DFT results

| compound | symmetry | system | functional | lattice strain Δd/d0 of the (001) planes [%] |
|---|---|---|---|---|
| MnFe2Ni3 | P4/mmm, tetragonal | -0.5% equibiaxial strain in (001) | DFT (PBEsol) | 0.499 |
| HfTiO4 | I-4m2 | -0.8% biaxial strain in the (001) plane | DFT (PBEsol) | 1.113 |
| In5AlN6 | P-4m2, tetragonal | +0.75% equibiaxial strain in (001) | r2SCAN meta-GGA | -0.991 |
| Sc2InAl3N6 | Amm2 | +1% biaxial strain in the (001) plane | DFT (PBE) | -0.821 |
| NaNb4O5F | P4/mmm | +1% biaxial strain in the (001) plane | r2SCAN meta-GGA | -0.542 |
| CuAu-I ordered Ga0.5In0.5As | - | -1% equibiaxial strain in (001) | DFT (PBEsol) | 0.993 |
| NaCuO | I4/mmm | -1% biaxial strain in the (001) plane | DFT (PBEsol) | 0.542 |
| Be3ZnO4 | I-42m, tetragonal | +1% equibiaxial strain in (001) | DFT (PBEsol) | -1.165 |
| Sc3In2N5 | I4/mmm | +1% biaxial strain in the (001) plane | DFT (PBEsol) | -0.746 |
| CsSnI2Br | P4/mmm, tetragonal | +0.8% equibiaxial strain in (001) | DFT-LDA | -0.198 |
| Mg2ZnO3 | I4/mmm, tetragonal | -1.6% equibiaxial strain in (001) | DFT (PBEsol) | 1.326 |
| Cs2HgF4 | I4/mmm, tetragonal | +1.5% equibiaxial strain in (001) | DFT-LDA | -1.254 |